Calculated properties

crystal  space group  functional  result
YBiV$_2$O$_8$  No. 119  r2SCAN  298 K rms displacement ⟨u_c²⟩^(1/2) of yttrium atoms 0.067 angstrom; 298 K rms displacement ⟨u_⊥c²⟩^(1/2) of yttrium atoms 0.075 angstrom; 298 K rms displacement ⟨u_c²⟩^(1/2) of bismuth atoms 0.072 angstrom; 298 K rms displacement ⟨u_⊥c²⟩^(1/2) of bismuth atoms 0.085 angstrom; 298 K rms displacement ⟨u_c²⟩^(1/2) of vanadium atoms 0.058 angstrom; 298 K rms displacement ⟨u_⊥c²⟩^(1/2) of vanadium atoms 0.075 angstrom
CdZnTe2  Cm  r2SCAN+rVV10  rms displacement of Cd along the a axis at 298 K 0.150 angstrom; rms displacement u$_{rms}$ of Cd along [010] at T = 298 K 0.153 angstrom; 298 K rms displacement ⟨u_c²⟩^(1/2) of cadmium atoms 0.148 angstrom; rms displacement of Zn along the a axis at 298 K 0.134 angstrom; rms displacement u$_{rms}$ of Zn along [010] at T = 298 K 0.137 angstrom; 298 K rms displacement ⟨u_c²⟩^(1/2) of zinc atoms 0.140 angstrom
Nd2(C3H2O6)3·6H2O  R32  r2SCAN+rVV10  298 K rms displacement ⟨u_c²⟩^(1/2) of neodymium atoms 0.088 angstrom; 298 K rms displacement ⟨u_⊥c²⟩^(1/2) of neodymium atoms 0.091 angstrom; 298 K rms displacement ⟨u_c²⟩^(1/2) of hydrogen atoms 0.185 angstrom; 298 K rms displacement ⟨u_⊥c²⟩^(1/2) of hydrogen atoms 0.186 angstrom; 298 K rms displacement ⟨u_c²⟩^(1/2) of carbon atoms 0.107 angstrom; 298 K rms displacement ⟨u_⊥c²⟩^(1/2) of carbon atoms 0.108 angstrom
AuAsO$_2$  No. 5  r2SCAN+rVV10  rms displacement of Au along the a axis at 298 K 0.093 angstrom; rms displacement u$_{rms}$ of Au along [010] at T = 298 K 0.136 angstrom; 298 K rms displacement ⟨u_c²⟩^(1/2) of gold atoms 0.116 angstrom; rms displacement of As along the a axis at 298 K 0.087 angstrom; rms displacement u$_{rms}$ of As along [010] at T = 298 K 0.112 angstrom; 298 K rms displacement ⟨u_c²⟩^(1/2) of arsenic atoms 0.126 angstrom
Au$_4$SnP$_{10}$  No. 160  r2SCAN  298 K rms displacement ⟨u_c²⟩^(1/2) of gold atoms 0.101 angstrom; 298 K rms displacement ⟨u_⊥c²⟩^(1/2) of gold atoms 0.193 angstrom; 298 K rms displacement ⟨u_c²⟩^(1/2) of tin atoms 0.211 angstrom; 298 K rms displacement ⟨u_⊥c²⟩^(1/2) of tin atoms 0.096 angstrom; 298 K rms displacement ⟨u_c²⟩^(1/2) of phosphorus atoms 0.081 angstrom; 298 K rms displacement ⟨u_⊥c²⟩^(1/2) of phosphorus atoms 0.088 angstrom
BaSn2O3  C2  r2SCAN  rms displacement of O along the a axis at 298 K 0.141 angstrom; rms displacement u$_{rms}$ of O along [010] at T = 298 K 0.133 angstrom; 298 K rms displacement ⟨u_c²⟩^(1/2) of oxygen atoms 0.125 angstrom
Mg$_3$Te$_2$Se  No. 9  r2SCAN+rVV10  rms displacement of Mg along the a axis at 298 K 0.134 angstrom; rms displacement u$_{rms}$ of Mg along [010] at T = 298 K 0.133 angstrom; 298 K rms displacement ⟨u_c²⟩^(1/2) of magnesium atoms 0.135 angstrom; rms displacement of Te along the a axis at 298 K 0.125 angstrom; rms displacement u$_{rms}$ of Te along [010] at T = 298 K 0.124 angstrom; 298 K rms displacement ⟨u_c²⟩^(1/2) of tellurium atoms 0.127 angstrom
AgAlTeSe  No. 24  r2SCAN+rVV10  rms displacement of Ag along the a axis at 298 K 0.198 angstrom; rms displacement u$_{rms}$ of Ag along [010] at T = 298 K 0.174 angstrom; 298 K rms displacement ⟨u_c²⟩^(1/2) of silver atoms 0.185 angstrom; rms displacement of Al along the a axis at 298 K 0.117 angstrom; rms displacement u$_{rms}$ of Al along [010] at T = 298 K 0.119 angstrom; 298 K rms displacement ⟨u_c²⟩^(1/2) of aluminum atoms 0.115 angstrom
BaHfGe$_2$O$_7$  No. 5  r2SCAN  rms displacement of Ge along the a axis at 298 K 0.064 angstrom; rms displacement u$_{rms}$ of Ge along [010] at T = 298 K 0.070 angstrom; 298 K rms displacement ⟨u_c²⟩^(1/2) of germanium atoms 0.063 angstrom; rms displacement of O along the a axis at 298 K 0.094 angstrom; rms displacement u$_{rms}$ of O along [010] at T = 298 K 0.091 angstrom; 298 K rms displacement ⟨u_c²⟩^(1/2) of oxygen atoms 0.095 angstrom
Cu2MnGeTe2S2  C2  r2SCAN  rms displacement of Ge along the a axis at 298 K 0.094 angstrom; rms displacement u$_{rms}$ of Ge along [010] at T = 298 K 0.097 angstrom; 298 K rms displacement ⟨u_c²⟩^(1/2) of germanium atoms 0.099 angstrom; rms displacement of Te along the a axis at 298 K 0.106 angstrom; rms displacement u$_{rms}$ of Te along [010] at T = 298 K 0.104 angstrom; 298 K rms displacement ⟨u_c²⟩^(1/2) of tellurium atoms 0.102 angstrom
Cu$_2$HgSiTe$_2$Se$_2$  No. 42  r2SCAN+rVV10  rms displacement of Se along the a axis at 298 K 0.109 angstrom; rms displacement u$_{rms}$ of Se along [010] at T = 298 K 0.108 angstrom; 298 K rms displacement ⟨u_c²⟩^(1/2) of selenium atoms 0.117 angstrom
V$_3$MoO$_6$  No. 146  r2SCAN+U  298 K rms displacement ⟨u_c²⟩^(1/2) of vanadium atoms 0.064 angstrom; 298 K rms displacement ⟨u_⊥c²⟩^(1/2) of vanadium atoms 0.062 angstrom; 298 K rms displacement ⟨u_c²⟩^(1/2) of molybdenum atoms 0.062 angstrom; 298 K rms displacement ⟨u_⊥c²⟩^(1/2) of molybdenum atoms 0.059 angstrom; 298 K rms displacement ⟨u_c²⟩^(1/2) of oxygen atoms 0.080 angstrom; 298 K rms displacement ⟨u_⊥c²⟩^(1/2) of oxygen atoms 0.071 angstrom
Be$_2$SnGeAs$_4$  No. 82  r2SCAN  298 K rms displacement ⟨u_c²⟩^(1/2) of arsenic atoms 0.080 angstrom; 298 K rms displacement ⟨u_⊥c²⟩^(1/2) of arsenic atoms 0.081 angstrom
ZrAsO$_4$  No. 8  r2SCAN  rms displacement of O along the a axis at 298 K 0.100 angstrom; rms displacement u$_{rms}$ of O along [010] at T = 298 K 0.107 angstrom; 298 K rms displacement ⟨u_c²⟩^(1/2) of oxygen atoms 0.101 angstrom
Sn(SCN)2  P-1  r2SCAN+rVV10  rms displacement of N along the a axis at 298 K 0.225 angstrom; rms displacement u$_{rms}$ of N along [010] at T = 298 K 0.162 angstrom; 298 K rms displacement ⟨u_c²⟩^(1/2) of nitrogen atoms 0.202 angstrom; rms displacement of S along the a axis at 298 K 0.200 angstrom; rms displacement u$_{rms}$ of S along [010] at T = 298 K 0.160 angstrom; 298 K rms displacement ⟨u_c²⟩^(1/2) of sulfur atoms 0.181 angstrom
PbAl$_2$O$_4$  No. 40  r2SCAN  rms displacement of Pb along the a axis at 298 K 0.107 angstrom; rms displacement u$_{rms}$ of Pb along [010] at T = 298 K 0.086 angstrom; 298 K rms displacement ⟨u_c²⟩^(1/2) of lead atoms 0.098 angstrom; rms displacement of Al along the a axis at 298 K 0.079 angstrom; rms displacement u$_{rms}$ of Al along [010] at T = 298 K 0.077 angstrom; 298 K rms displacement ⟨u_c²⟩^(1/2) of aluminum atoms 0.072 angstrom